DFT results

Formula & Case & Functional & Result \\
\hline
second intermediate in the aqueous cleavage of the Si-P bond of SiH2(OH)-PH2 (a cluster model of phosphorus-doped silicon) by HF with H3O⁺ & 3 further explicit waters, etchant at 1 mol/L, its parts already together, associative path; at this point: adduct & ωB97M-V/SMD//B3LYP-D4 & Si(central)–P(leaving) Wiberg index 0.75; IAO partial charge of the central Si 1.15 e; partial charge on the leaving phosphorus from intrinsic atomic orbital analysis 0.37 e; Wiberg bond index (WBI) for the new Si-F bond 0.47 \\
second transition state in the aqueous cleavage of the Si-P bond of SiF3-PH2 (a cluster model of phosphorus-doped silicon) by HF & 3 further explicit waters, etchant at 1 mol/L, associative path; at this point: 2 H transfers & ωB97M-V/SMD//B3LYP-D4 & Si(central)–P(leaving) Wiberg index 0.78; IAO partial charge of the central Si 1.85 e; partial charge on the leaving phosphorus from intrinsic atomic orbital analysis 0.07 e \\